Calculated properties

Calculations on Rb3Sb2Br9 (P-3m1) with r²SCAN+rVV10, calibrated yield a ¹²¹Sb isomer shift of -8.70 mm/s.